trigonal CoAuIn3 (P3m1, trigonal), P = 3 GPa by LDA (VWN) => density of states within about 0.2 eV of the Fermi energy 0.342 states/eV per atom
rhombohedral BaAg2Sn (R-3m, rhombohedral) by DFT-LDA => density of states within about 0.2 eV of the Fermi energy 0.334 states/eV per atom, average v_F 6.829 10⁵ m/s
cubic TaCr2 (Fd-3m, cubic), ε_[111] = -2%, uniaxial by r2SCAN meta-GGA => density of states within about 0.2 eV of the Fermi energy 0.852 states/eV per atom, E(ε) − E(0) 4.379 meV/atom, uniaxial normal stress (compression negative) -5.101 GPa
trigonal Nb2Fe (P-3m1, trigonal), constrained to the Nb2Ru lattice by DFT-LDA => density of states within about 0.2 eV of the Fermi energy 0.935 states/eV per atom, highest spin moment of any atom 0.000 μ_B
rhombohedral PdAu2Zn2 (R-3m, rhombohedral), -1.5% isotropic strain within the (0001) plane by HISS => density of states within about 0.2 eV of the Fermi energy 0.160 states/eV per atom, E(ε) − E(0) 5.443 meV/atom, average in-plane stress (tensile positive) -3.700 GPa
CdSe (Fm-3m), -1% biaxial strain in the (001) plane by DFT (PBEsol) => density of states within about 0.2 eV of the Fermi energy 0.293 states/eV per atom, average v_F 4.230 10⁵ m/s, direction-averaged Drude plasma frequency 2.185 eV, ħω_p,ab 2.358 eV, Drude plasma frequency for light polarized along c 1.791 eV, ⟨ρλ⟩ (orientational average) 49.70 10⁻¹⁶ Ω m²
Zr4CO (P2/m) by HSE06 hybrid DFT => density of states within about 0.2 eV of the Fermi energy 0.586 states/eV per atom, isotropic shear modulus μ (Hill approximation) 76.09 GPa, modulus of elasticity (Hill average) 195.4 GPa, Voigt-Reuss-Hill Poisson ratio ν_VRH 0.284, longitudinal sound speed in the polycrystalline material 6.191 km/s, speed of sound (shear waves, polycrystal) 3.399 km/s
inverse Heusler Fe2CoGe by AM05 => density of states within about 0.2 eV of the Fermi energy 0.511 states/eV per atom, average v_F 3.572 10⁵ m/s, near-E_F spin polarization 23.09 %, highest spin moment of any atom 2.615 μ_B
Zr2PdSb3 (P-4m2), -1.5% biaxial strain in the (001) plane by SCAN => density of states within about 0.2 eV of the Fermi energy 0.481 states/eV per atom, E(ε) − E(0) 5.413 meV/atom, average in-plane stress (tensile positive) -2.719 GPa
orthorhombic Zr2VB4 (Immm, orthorhombic), -2.4% isotropic strain within the (001) plane by r2SCAN meta-GGA => density of states within about 0.2 eV of the Fermi energy 0.390 states/eV per atom, E(ε) − E(0) 15.41 meV/atom, average in-plane stress (tensile positive) -9.421 GPa
cubic TiRu3 (Pm-3m, cubic) by r2SCAN+rVV10 => density of states within about 0.2 eV of the Fermi energy 1.107 states/eV per atom, average v_F 4.536 10⁵ m/s
tetragonal Ba2CuO2F2 (I4/mmm, tetragonal) by DFT-LDA => density of states within about 0.2 eV of the Fermi energy 0.107 states/eV per atom